DFT results

| Formula | Symmetry | Method | Absorption edge at α = 10 μm⁻¹ [eV] | R(589 nm) [%] | 589 nm refractive index | Optical extinction coefficient at a wavelength of 589 nm | 193 nm refractive index | Optical extinction coefficient at a wavelength of 193 nm |
|---|---|---|---|---|---|---|---|---|
| Mg3SnSTe3 | Cm | HSE06 hybrid DFT | 2.039 | 40.98 | 4.431 | 0.732 | 1.873 | 2.118 |